Computed values

ScCd₃AlO₆ in #160 / r2SCAN meta-GGA (remark: without LO-TO splitting) / highest Γ-point phonon frequency: 718 cm^-1